CuNiO2 (C2/m) / r2SCAN+U / E(VB) − E(VB−1) in the spin channel of the valence-band maximum 0.79 eV
MgMn$_3$F$_8$ (Pm$\bar{3}$m, no. 221) / r2SCAN+U / E(VB) − E(VB−1) in the spin channel of the valence-band maximum 0.04 eV
KCe$_2$Br$_6$ (C2/m, no. 12) / r2SCAN+U / E(VB) − E(VB−1) in the spin channel of the valence-band maximum 0.99 eV
LiAgNp2O2Te2 (P-4m2) / r2SCAN / E(VB) − E(VB−1) in the spin channel of the valence-band maximum 0.00 eV
NiSbAsO6 (P-31c) / r2SCAN+U / E(VB) − E(VB−1) in the spin channel of the valence-band maximum 0.12 eV
TlNiPdF$_5$ (Imma, no. 74) / r2SCAN+U / E(VB) − E(VB−1) in the spin channel of the valence-band maximum 1.10 eV
Cu$_2$In$_2$O$_5$ (Pna2$_1$, no. 33) / r2SCAN / E(VB) − E(VB−1) in the spin channel of the valence-band maximum 0.04 eV
Tl$_2$NbI$_4$Br$_2$ (C2/m, no. 12) / r2SCAN+rVV10 / E(VB) − E(VB−1) in the spin channel of the valence-band maximum 0.92 eV
BaLaCuTiO6 (Pmma) / r2SCAN / E(VB) − E(VB−1) in the spin channel of the valence-band maximum 0.00 eV
KFeHfS$_3$ (P2$_1$/m, no. 11) / r2SCAN / E(VB) − E(VB−1) in the spin channel of the valence-band maximum 0.06 eV
SrLa2Cr2O7 (I4/mmm) / r2SCAN+U / E(VB) − E(VB−1) in the spin channel of the valence-band maximum 0.00 eV
Rb$_4$PtO$_4$ (C2/m, no. 12) / r2SCAN / E(VB) − E(VB−1) in the spin channel of the valence-band maximum 0.21 eV
Na$_4$NiSeO$_6$ (C2, no. 5) / r2SCAN+U / E(VB) − E(VB−1) in the spin channel of the valence-band maximum 0.01 eV
Fr$_2$NbBr$_4$Cl$_2$ (I4/mmm, no. 139) / r2SCAN+rVV10 / E(VB) − E(VB−1) in the spin channel of the valence-band maximum 1.53 eV
SrNi$_2$Sn$_2$O$_7$ (I4/mmm, no. 139) / r2SCAN+U / E(VB) − E(VB−1) in the spin channel of the valence-band maximum 0.01 eV
Ca$_2$CdIrO$_6$ (R$\bar{3}$, no. 148) / r2SCAN / E(VB) − E(VB−1) in the spin channel of the valence-band maximum 0.16 eV